First-principles data

MgCd2HgS4 [Amm2] was studied in DFT-PBEsol, where its lowest optical phonon at the zone centre (negative if imaginary) equals 29.17 cm⁻¹.